crystal	case	functional	remark	quadrupole coupling C_Q of ¹⁷O [MHz]
amorphous InGaZnO<sub>4</sub> with a low mass density of 5.53 g cm⁻³	O atom (bonded to 2 Ga and 1 Zn; 2.88 Å from the defect) at an O vacancy holding one H (charge -1; as H on metal; the missing O was bonded to 4 In; nearest metals In at 1.9 Å, In at 2.0 Å, In at 2.5 Å, In at 2.7 Å and Ga at 3.6 Å)	LAK on r2SCAN geometries	such values missed their lab check; a learned potential made the glass; metals trap two of the electrons, and in HSE06 such forms are almost never as stable as charge +1; includes a lasting rearrangement of the glass	5.56